{"compound": "non-crystalline In-Zn oxide of metal composition In:Zn = 1:3", "system": "Zn atom (bonded to 5 O at 2.01 to 2.15 Å) (the lower in coupling of 2 such), quenched structure 2, no defects", "method": "r2SCAN with semicore states", "remark": "such values missed their lab check; a learned potential made the glass", "C_Q (e²qQ/h) of ⁶⁷Zn [MHz]": 21.3}
{"compound": "reaction Rh(acac)(CO)2* → Rh(acac)(CO)* + CO* on Rh(111) precovered with 10.2 Si per nm²", "system": "1.57 nm² cell, acac: acetylacetonate", "method": "harmonic transition-state theory on r2SCAN+rVV10//rev-vdW-DF2", "remark": "the same calculation in rev-vdW-DF2 missed its lab check on clean surfaces' barriers; the slab's lower magnetic state isn't used; may be too fast, as any rise to the separated fragments isn't counted", "decadic logarithm of the forward rate coefficient in s⁻¹ at 200 °C": 4.1, "decadic logarithm of the forward rate coefficient in s⁻¹ at 300 °C": 5.7, "decadic logarithm of the forward rate coefficient in s⁻¹ at 400 °C": 6.8, "log10 of the reaction probability per gas-surface collision at 300 °C": 0.0}
{"compound": "In-Ga-Zn oxide (amorphous, 2:3:1 metal atomic ratio)", "system": "Ga atom (neighbours O at 1.82, 1.83 and 1.86 Å; nearest metal Ga at 3.03 Å; 1.84 Å from the defect) with the most spin in its sphere at an O vacancy (charge +1; the missing O was bonded to 1 In and 2 Ga; nearest metals Ga at 1.8 Å, In at 1.9 Å, Ga at 2.8 Å, Ga at 3.2 Å and Ga at 3.6 Å)", "method": "LAK on r2SCAN geometries", "remark": "not checked against measurements; a learned potential made the glass; the isotropic part lacks core polarization; this form is never the stable one in HSE06", "isotropic ⁶⁹Ga hyperfine interaction A_iso [MHz]": 1106, "gallium-69 principal hyperfine value of least magnitude [MHz]": 1046, "⁶⁹Ga hyperfine tensor eigenvalue of second-largest magnitude [MHz]": 1047, "largest-magnitude principal component of the gallium-69 hyperfine interaction [MHz]": 1226}
{"compound": "Ag solute at the fcc Cu Σ3 (112)[1-10] STGB", "system": "occupying Cu lattice sites, 3.19 solutes per nm²", "method": "PBEsol + Landauer transport", "remark": "the same calculation in r2SCAN missed its lab check on pure metals' clean boundaries; may not be converged", "solute contribution to the specific grain boundary resistance [fΩ m²]": 0.037, "RA [fΩ m²]": 0.141, "average probability of electron reflection [%]": 13.8, "Landauer conductance per unit area [×10¹⁵ S/m²]": 0.9732}
{"compound": "Si(001) 2×1 surface without co-adsorbates", "system": "reaction Ga(CH3)2* → GaCH3* + CH3* (decomposition of an adsorbed fragment; the group's CH3 moves to a surface Si atom that is three or more bonds from its site, and its Ga atom bonds to a surface Si atom that is two bonds from its site) at the two atoms of one dimer (Si-Ga(CH3)2 and Si-CH3), surface cell area 2.36 nm²", "method": "HSE06-D3(BJ)//r2SCAN+rVV10", "remark": "r2SCAN+rVV10 missed its lab check on barriers; a state with two lone dangling bonds may have a lower, spin-polarized form", "reaction barrier [eV]": 0.28, "Ea,rev [eV]": 1.42}
{"compound": "clean (110) surface of tungsten", "system": "reaction Ru(tmm)(CO)3 → Ru(tmm)(CO)2* + CO* (Ru(tmm)(CO)3 = tricarbonyl(trimethylenemethane)ruthenium) at a full inhibitor layer of trimethoxy(propyl)silane (bound by Si(nPr)(OMe)3 → SiC5H13O2* + CH2O* + ½ H2; 2.0 per nm²), supercell area 1.48 nm², p_gas = 10 Pa", "method": "transition-state theory on optB88-vdW//r2SCAN+rVV10", "remark": "not checked against measurements; a spectator ligand has slipped on or left its metal; from a constrained structure, not a true saddle; other bonds change too; the inhibitors move aside, over an unknown barrier; the top may be a constrained point on the way into the layer; with estimated vibrations", "log10(k_−1/s⁻¹) for the reverse step at 250 °C": -0.6}
{"compound": "the gas-phase dissociative electron attachment e⁻ + SO2Cl2 → SOCl2⁻ + O", "method": "CCSD(T)//ωB97X-D3(BJ)", "remark": "not checked against measurements", "minimum energy thermochemically required for the reaction at 0 K [eV]": 1.59}
{"compound": "rutile tin dioxide", "space_group": "P42/mnm, No. 136", "system": "Ca_Sn, at the chemical-potential limit giving the lowest formation energy, Δμ(Ca) = -5.77 eV, Δμ(Sn) = -3.41 eV (elemental references)", "method": "r2SCAN with HSE06 band edges", "remark": "not checked against measurements", "formation energy at the VBM for charge state 0 [eV]": 5.51, "formation energy at the VBM for charge state -2 [eV]": 7.21}
{"compound": "polar orthorhombic (Pca21) Hf0.5Zr0.5O2 with uncompensated vacancies on 6.25% of the O sites", "system": "stress-free, one quasi-random Hf16Zr16O60 cell, single domain, axis 1 the long one and 3 along the polarization as counted from fluorite", "method": "r2SCAN+rVV10", "remark": "not checked against measurements", "stiffness tensor element c44 [GPa]": 92, "stiffness tensor element c55 [GPa]": 95, "stiffness tensor element c66 [GPa]": 134}
{"compound": "In-Ga-Zn oxide (amorphous, 4:1:1 metal atomic ratio)", "system": "O atom (bonded to 2 In and 2 Zn; 3.85 Å from the defect) at interstitial H (charge -1; as a hydroxyl; nearest metals Ga at 2.3 Å, In at 2.4 Å, In at 2.6 Å, Zn at 2.7 Å and In at 2.7 Å)", "method": "r2SCAN meta-GGA", "remark": "not checked against measurements; a learned potential made the glass; metals trap two of the electrons, and in HSE06 such forms are almost never as stable as charge +1; without the cell's charged background, about 0.2 eV higher per unit of positive charge; with the core hole its sign may differ", "initial-state contribution to the O 1s binding energy shift from the average over O atoms in the defect-free film [eV]": -0.27, "O 1s BE shift (initial state only, same atom, defective minus pristine) [eV]": -0.24}
{"compound": "bare (110) face of RuAl", "system": "surface Ru atom (bonded to H, 6 Al and 4 Ru; level with the adsorbate-free surface's top heavy atom) beside reacted (benzene)(1,3-cyclohexadiene)ruthenium (split into C12H13Ru (on Al and Ru) and H (on Ru)), adsorption density 1.00 nm⁻²", "method": "RPBE ΔSCF on r2SCAN+rVV10 geometries", "remark": "its lab check passed, but had no case like this; other products may be lower", "Ru 3d5/2 chemical shift referenced to the substrate's own Ru 3d5/2 line [eV]": -0.05}
{"compound": "indium interstitial in amorphous Si2N2O", "system": "q = +1 e, Fermi level in mid-gap, arithmetic mean over the global-minimum sites of the cells", "method": "DD-PBE0 on r2SCAN geometries", "remark": "not checked against measurements; a learned potential made the glass", "solution energy relative to a free indium atom [eV]": -1.07}